Calculated properties

| Compound | Case | Functional | Remark | Smallest bond length d(Ru–Ru) [Å] | Longest Ru-Ru bond distance [Å] | min. Ru-C bond length (C in adsorbate) [Å] | Longest Ru–C bond length to the adsorbate [Å] |
|---|---|---|---|---|---|---|---|
| bare Ru(0001) slab | surface Ru atom (bonded to 9 Ru, and to 2 C of the adsorbate; 0.1 Å below the adsorbate-free surface's top heavy atom; one of 3 alike) beside the adsorbed product of the step C5H5* → C5H4* + H* (earlier: Cp is adsorbed alone), adsorbate coverage of 0.99 per nm² | r2SCAN+rVV10 | the product may have lower forms | 2.54 | 2.74 | 2.10 | 2.37 |